* reaction Hf(HN(CH3)2)CpN* → HfCpN* + HN(CH3)2* on Hf/N-terminated HfN(100): rev-vdW-DF2 (remark: this method missed its lab check) Ea from the adsorbed reactant 0.42 eV
* the reaction Mo((CH3)3CN)2Cl2* → Mo((CH3)3CN)Cl2* + (CH3)3CN* on Mo(110) precovered with 24.0 B per nm², 1.75 nm² cell: r2SCAN+rVV10//rev-vdW-DF2 (remark: the same calculation in rev-vdW-DF2 missed its lab check on clean surfaces' barriers; an adsorbed state may be short-lived; the barrier may be far too high, as the path may not begin at the reactant's lowest pose; the search may have missed a lower arrangement of the layer) Ea from the adsorbed reactant 2.41 eV
* reaction N2H4* → 2 NH2* on Ru(10-15) precovered with 1.8 PhEt per nm², 1.69 nm² cell, PhEt: ethylbenzene: r2SCAN+rVV10//rev-vdW-DF2 (remark: the same calculation in rev-vdW-DF2 missed its lab check on clean surfaces' barriers) Ea from the adsorbed reactant 0.37 eV, activation barrier for the back reaction starting from separately adsorbed products 3.16 eV
* CH2CH(CH2)O* dissociation to CH2CHCH2* + O* at the (100) surface of rhodium: rev-vdW-DF2 (remark: this method missed its lab check) Ea from the adsorbed reactant 0.61 eV
* Ir(cyclo[CCHCHCHCH])(cod)* → Ir(cod)* + cyclo[CCHCHCHCH]* on Ir(100), cod: 1,5-cyclooctadiene: optB88-vdW//rev-vdW-DF2 (remark: the same calculation in rev-vdW-DF2 missed its lab check; an adsorbate's ring lies on the surface, and has nearly left its metal; only an estimate, as no saddle converged) Ea from the adsorbed reactant 0.31 eV
* CH2CHCHC(ads) → CHCHCHC(ads) + H(ads) on Al/Cu-terminated θ-CuAl2(101): r2SCAN+rVV10//rev-vdW-DF2 (remark: the same calculation in rev-vdW-DF2 missed its lab check; the surface itself rearranges) Ea from the adsorbed reactant 1.10 eV
* the reaction Ru(cyclo[CH2CHCHCHCHCH])* → Ru* + cyclo[CH2CHCHCHCHCH]* on Al/Ru-terminated RuAl(110): RPBE//rev-vdW-DF2 (remark: an adsorbate's ring lies on the surface, and has nearly left its metal; DFT didn't follow the whole path; further bonds break past the saddle) Ea from the adsorbed reactant 1.34 eV
* dissociation of adsorbed Co(CH2CHCH2)(CO)3 into adsorbed Co(CO)3 and CH2CHCH2 on Si-terminated CoSi2(111) with 8.1 preadsorbed Cl atoms per nm², 1.49 nm² of surface per periodic cell: optB88-vdW//rev-vdW-DF2 (remark: the same calculation in rev-vdW-DF2 missed its lab check on clean surfaces' barriers; the surface itself rearranges; a lower path may have been missed) Ea from the adsorbed reactant 2.22 eV, transition-state energy referenced to the vapor-phase reactant 1.63 eV
* the reaction Ni(CH2CHCH2)(Cp)* → Ni(CH2CCH2)(Cp)* + H* on Ni-terminated δ-Ni2Si(100) (axes b < a < c) precovered with 1.9 CH2CHCH2 per nm², 1.05 nm² cell: r2SCAN+rVV10//rev-vdW-DF2 (remark: the same calculation in rev-vdW-DF2 missed its lab check on clean surfaces' barriers; the layer rearranges into a higher form than its reference, and a lower one may exist; an adsorbate's ring lies on the surface, and has nearly left its metal; close to its periodic image, so may depend on the cell's size; DFT didn't follow the whole path) Ea from the adsorbed reactant 1.24 eV
* reaction Cu(acac)* → Cu* + acac* on Al/Cu-terminated η2-CuAl(001) (axes b < c < a), acac: acetylacetonate: r2SCAN+rVV10//rev-vdW-DF2 (remark: the same calculation in rev-vdW-DF2 missed its lab check) Ea from the adsorbed reactant 0.72 eV
* splitting of chemisorbed N(CH3)3 into adsorbed CH3N(CH2)CH3 and a hydrogen adatom on Al-terminated NiAl(100): rev-vdW-DF2 (remark: this method missed its lab check) Ea from the adsorbed reactant 1.11 eV, transition-state energy referenced to the vapor-phase reactant -0.08 eV
* reaction Si3H8* → SiH3SiH2SiH2* + H* on Ru/Si-terminated CsCl-type RuSi(110) precovered with 14.4 Si per nm², 0.97 nm² of surface per periodic cell: r2SCAN+rVV10//rev-vdW-DF2 (remark: the same calculation in rev-vdW-DF2 missed its lab check on clean surfaces' barriers) Ea from the adsorbed reactant 0.78 eV, transition-state energy referenced to the vapor-phase reactant 0.26 eV